With DFT-r2SCAN, we obtain for ReB2-type MnB2 a site magnetic moment (max.) of 0.60 μB, a μ0M of 0.00 T, an abs((N_↑ − N_↓)/(N_↑ + N_↓)) at EF of 0.00 % and an energy change from FM to the most stable non-FM ordering of -11 meV per magnetic atom. In experiments on MnB2 (P6/mmm), the ordered moment is 2.6 μB (for Mn, 77 K) and the saturation moment per atom is 0.19 μB (per Mn atom, corrected for Mn3B4 impurity).

With r²SCAN+U, we obtain for RbCuCoO2 (P2/c) a site magnetic moment (max.) of 2.45 μB, a μ0M of 0.00 T and an energy change from FM to the most stable non-FM ordering of -29 meV per magnetic atom.

Calculations on InCu2LaO5 (Pc, No. 7) with DFT-r2SCAN yield a site magnetic moment (max.) of 0.64 μB, a μ0M of 0.00 T and an energy change from FM to the most stable non-FM ordering of -2 meV per magnetic atom.

Calculations on Sc3NiO6 (R3, No. 146) with r²SCAN+U (remark: the magnetic order is undecided) yield a site magnetic moment (max.) of 1.70 μB, a μ0M of 0.11 T and an energy change from FM to the most stable non-FM ordering of 0.0 meV per magnetic atom.

Calculations on IrScBiO6 (P2_12_12, No. 18) with r²SCAN+rVV10 yield a site magnetic moment (max.) of 0.83 μB, a μ0M of 0.00 T, an abs((N_↑ − N_↓)/(N_↑ + N_↓)) at EF of 0.00 % and an energy change from FM to the most stable non-FM ordering of -66 meV per magnetic atom.

With r²SCAN+U, we obtain for MgPdV2O6 (P-1) a site magnetic moment (max.) of 0.71 μB, a μ0M of 0.00 T and an energy change from FM to the most stable non-FM ordering of -4 meV per magnetic atom.

With DFT-HSE06, we obtain for Cu3LiCs2F12 (R-3m, No. 166) a site magnetic moment (max.) of 1.29 μB, a μ0M of 0.00 T and an energy change from FM to the most stable non-FM ordering of -59 meV per magnetic atom.

Calculations on AlCu5Na2Cs4F24 (P-1, No. 2) with r²SCAN+U yield a site magnetic moment (max.) of 1.22 μB, a μ0M of 0.04 T and an energy change from FM to the most stable non-FM ordering of -77 meV per magnetic atom.